[r²SCAN+rVV10] a-Si:H supercell of composition H12Si108 (hydrogen atomic fraction 10%), reaction Si-Si + H2S → Si-SH + H-Si of one molecule with one Si-Si bond, at one 2.36 Å bond picked as typical, with the attacked Si bonded to 4 Si, and the leaving Si to 4 Si at angles of 88°, 102° and 111° to the bond, with the molecule beside it, before it reacts (remark: a learned potential made the glass; other bonds change too): interatomic distance between the attacked and leaving silicon atoms = 2.38 Å, Si···S separation of the attacked centre and the guest molecule's S = 2.98 Å, separation between the incoming molecule's S and the transferred H = 1.38 Å, internuclear distance r from the migrating H to the leaving-group Si = 2.56 Å
[r²SCAN+rVV10] amorphous SiOₓ with x = 1.75 (modelled as Si40O70), reaction Si-Si + HCl → Si-Cl + H-Si of one molecule with one Si-Si bond, at one 2.3 Å bond picked for a low product, with the attacked Si bonded to 3 O and 1 Si, and the leaving Si to 3 O and 1 Si at angles of 110°, 110° and 111° to the bond, in the product (remark: the glass is a bond-switching model): interatomic distance between the attacked and leaving silicon atoms = 3.42 Å, Si···Cl separation of the attacked centre and the guest molecule's Cl = 2.00 Å, separation between the incoming molecule's Cl and the transferred H = 4.30 Å, internuclear distance r from the migrating H to the leaving-group Si = 1.43 Å